We ran r²SCAN+SOC on the (100) surface plane of ZnTl₂F₄ (I4/mmm) (thickness t = 6.2 Å) and found that its calculated band gap is 3.14 eV.
When the (112̄0) surface plane of ZrHfCN (P3m1) (thickness t = 8.0 Å) is calculated with optB88-vdW, the calculated band gap is 0.00 eV.
When the (110) surface plane of CaSr₂BN₃ (P4/mmm) (thickness t = 7.8 Å) is calculated with HSE06, the calculated band gap is 1.79 eV.
When the (101̄0) surface plane of Pd₂Co₃Fe (P3̄m1) (thickness t = 4.5 Å) is calculated with HSE06, the calculated band gap is 0.00 eV.
When the (110) surface plane of Zn₄NiMg₅ (P4/mmm) (thickness t = 9.0 Å) is calculated with MS-PBEl, the calculated band gap is 0.00 eV.
When the (101) surface plane of Sn₄CuCo (P4/mmm) (thickness t = 3.6 Å) is calculated with PBEsol, the calculated band gap is 0.00 eV.
When Nb2SnTe6 (C2/m) is calculated with HSE06, the calculated band gap is 0.00 eV.
When the (11-20) surface of Mn2AuN (R-3m) (5.7 Å film) is calculated with HSE06, the calculated band gap is 0.00 eV.
When AcOBr (P4/nmm) is calculated with HSE12s, the calculated band gap is 5.62 eV.
When InBi₃Te₆ (Cmc2₁) is calculated with PBEsol, the calculated band gap is 0.24 eV.
We ran HSE06 on a slab cut parallel to the (100) plane of Al₂Ta₂Hf (ca. 11 Å thick, in the ordered crystal's own setting) and found that its calculated band gap is 0.00 eV.
We ran PBEsol on CuAg₈ (P3̄1m) and found that its calculated band gap is 0.00 eV.